DFT results

Formula & Space group & System & Method & Remark & Result \\
\hline
Si(100)-(2×1), with one OH and one H on each dimer, and every OH on the same side of the row & - & reaction BuSH → SBu* + H* (by S-H scission, opening one of the surface's Si-Si bonds; BuSH = butanethiol), 1.18 nm² cell & HSE06-D3(BJ)//r²SCAN+rVV10 & not checked against measurements & ΔE_rxn (separated reactants → adsorbed products, surface annealed) -0.45 eV \\
Al(OMe)3 adsorbed on α-cristobalite SiO2(101) with 4.9 single silanols per nm² & - & intact molecule, surface coverage 0.61 nm^-2 & r²SCAN+rVV10 & - & energy cost of deforming the surface to its adsorbed geometry 0.41 eV; deformation energy of the adsorbate 0.50 eV; interaction energy of the strained adsorbate and surface in the distortion/interaction analysis -2.85 eV; E_ads,nl (nonlocal dispersion part of the adsorption energy) -0.33 eV \\
gaseous YCl3(NHMe2)⁺ & - & doublet, in loosely held pieces, cation of: trichloro(dimethylamine)yttrium & ωB97X-D3(BJ) & - & zero-point energy 2.589 eV \\
HCl* → Cl* + H* on Cl-precovered Mo(110) (5.3 Cl atoms/nm²) & - & A = 1.12 nm² & harmonic transition-state theory on rev-vdW-DF2 & this method missed its lab check on clean surfaces' barriers; an adsorbed state may be short-lived; the saddle is mainly another motion than the bond's breaking & 200 °C forward rate constant, log10(k/s⁻¹) 11.6; 300 °C forward rate constant, log10(k/s⁻¹) 12.0; 400 °C forward rate constant, log10(k/s⁻¹) 12.3 \\
Pd5AgP & P4/mmm, #123 & single-crystalline, (110) top surface, in-plane current with I ⟂ [1-10], specularity parameter p = 0 at all surfaces & r²SCAN + a Boltzmann size-effect model & not checked against measurements; its bulk resistivity comes from a calculation that missed its lab check & 295 K resistivity of a square nanowire, 5 nm × 5 nm cross-section 37.5 micro-ohm cm; 295 K resistivity of a square nanowire, 10 nm × 10 nm cross-section 24.4 micro-ohm cm; 295 K resistivity of a square nanowire, 20 nm × 20 nm cross-section 17.5 micro-ohm cm \\
gas-phase reaction Ni(dmap)2 → Ni(dmap) + dmap & - & dmap: 1-dimethylamino-2-propoxide & a collision-limit estimate on ωB97M(2)//PBE0-D3(BJ) with Lindemann falloff & not checked against measurements; a ground state's spin is unsure & upper-limit log10 k (k in s⁻¹) at 300 °C with 100 Pa of N2 as bath gas -20.4 \\
orthorhombic antipolar ZrO2 (space group No. 61, Pbca) containing barium on 3.12% of its cation sites and charge-balancing oxygen vacancies on 1.56% of its O sites & - & in-plane cell vectors of the polar phase's (111) plane scaled by -3% biaxial strain, own orientation of lowest energy, one special quasi-random Zr31BaO63 cell & PBEsol & not checked against measurements & relative energy with respect to the ferroelectric Pca2_1 film -30.0 meV per formula unit \\
process CH3C(O)OOH + SiH(OH)(SiH3)2 → CH3COOH + Si(OH)2(SiH3)2 in the aqueous phase & - & 1 mol dm⁻³ in pure water, undissociated forms, no explicit solvent & DLPNO-CCSD(T)/CBS//B3LYP-D4 plus ωB97M-V/SMD solvation & checked against only a few measurements & free-energy change ΔG from reactants to products at 25 °C -442.3 kJ/mol \\